DFT results

With HSE06//r2SCAN+rVV10, we obtain for a single Na adatom on bare InP(110) (remark: the same calculation in r2SCAN+rVV10 missed its lab check on barriers) a second-lowest directional hopping barrier for surface diffusion of 0.601 eV.